Task: estimate the GGA-PBEsol result for Zn on Ag's site at the 1/2⟨110⟩ edge dislocation in Ag (silver) in Fm-3m (Burgers vector 1/2⟨110⟩, line along ⟨112⟩, glide plane (111), one defect per 9.9 Å of line).
Answer: Zn nearest-neighbour distance in bulk 2.84 Å and Lowdin charge of Zn, bulk 0.74 e